harmonic transition-state theory on r2SCAN+rVV10//rev-vdW-DF2 run on the reaction ZnCl* → Zn* + Cl* on Rh(111) (remark: the same calculation in rev-vdW-DF2 missed its lab check on barriers; the slab's lower magnetic state isn't used) finished: log10 k_f(200 °C) in s⁻¹ = 10.0, log10 k_f(300 °C) in s⁻¹ = 10.3, log10 k_f(400 °C) in s⁻¹ = 10.5, lg(k_rev/s⁻¹) at 300 °C, site-normalised, unit coverages = 9.2